First-principles data

We ran rVV10 on neutral V_{Se} in triclinic MoTiSeTe₃ [P1̄] (supercell size: 24 atoms) (remark: doubtful: the average over energy may be far from the value at the Fermi level itself, and can even change the other way) and found that its N(E) within ~0.4 eV of EF is 0.595 states/eV per atom.
When Sb_{Mo} in monoclinic SnReMo₂S₈ [Cm] (sublattice concentration 1/4) is calculated with r2SCAN, the N(E) within ~0.4 eV of EF is 0.213 states/eV per atom.
When neutral V_{O} (site 1 of 3) in monoclinic ZnIrSrO₅ [C2/c] (supercell size: 32 atoms) is calculated with r2SCAN+D3(BJ), the N(E) within ~0.4 eV of EF is 0.338 states/eV per atom, the spin polarisation in the vicinity of the Fermi level is -18.63 %, the total spin moment ms of the cell is 5.988 Bohr magnetons and the maximum spin magnetic moment on a single atom is 0.866 Bohr magnetons.
When tetragonal Ga₉AgY₂ [P4/mmm] is calculated with HSE06, the N(E) within ~0.4 eV of EF is 0.247 states/eV per atom.
When neutral Oᵢ in orthorhombic PdSr₃ [Cmcm] (supercell size: 24 atoms) is calculated with MGGAC, the N(E) within ~0.4 eV of EF is 0.648 states/eV per atom.
When hexagonal Ga₂CuMg₆ [P6̄2m] is calculated with optB86b-vdW, the N(E) within ~0.4 eV of EF is 0.371 states/eV per atom.
When trigonal AlCr₈Zr₃ [P3m1] is calculated with HSE06, the N(E) within ~0.4 eV of EF is 0.717 states/eV per atom.
We ran r2SCAN on Pt_{Si} in AlB2-type yttrium disilicide (sublattice concentration 1/16) and found that its N(E) within ~0.4 eV of EF is 0.407 states/eV per atom.
We ran r2SCAN on Pb substituting for Mn in MnCo2Sn [Fm-3m] (1 in 8) and found that its N(E) within ~0.4 eV of EF is 0.509 states/eV per atom, its spin polarisation in the vicinity of the Fermi level is -3.41 %, its total spin moment ms of the cell is 39.27 Bohr magnetons and its maximum spin magnetic moment on a single atom is 3.585 Bohr magnetons.
We ran rVV10 on monoclinic TaS₄ [C2/c] (remark: doubtful: the average over energy may be far from the value at the Fermi level itself, and can even change the other way) and found that its N(E) within ~0.4 eV of EF is 0.117 states/eV per atom.
When neutral V_{Si} in tetragonal TaZr₅Si₄ [P4/m] (supercell size: 30 atoms) is calculated with PBEsol, the N(E) within ~0.4 eV of EF is 0.695 states/eV per atom.
When orthorhombic Ti₄BN₂ [Cmcm] is calculated with WC, the N(E) within ~0.4 eV of EF is 0.490 states/eV per atom.
When S substituting for As (next to 2 Cu and 2 Ge) in CuGe2As3 [Cm] (1 in 15) is calculated with LDA, the N(E) within ~0.4 eV of EF is 0.181 states/eV per atom.
We ran r2SCAN on neutral V_{Ca} in tetragonal InZn₂Ca₂ [P4/mbm] (supercell size: 30 atoms) and found that its N(E) within ~0.4 eV of EF is 0.527 states/eV per atom.
We ran SG4 on Ti4O5 [I4/m] and found that its N(E) within ~0.4 eV of EF is 0.498 states/eV per atom.
We ran PBEsol on Mg_{Mn} in rhombohedral MnAgSe₂ [R3m] (sublattice concentration 1/7) (remark: not the ground state) and found that its N(E) within ~0.4 eV of EF is 0.448 states/eV per atom, its spin polarisation in the vicinity of the Fermi level is 34.31 %, its total spin moment ms of the cell is 22.95 Bohr magnetons and its maximum spin magnetic moment on a single atom is 3.616 Bohr magnetons.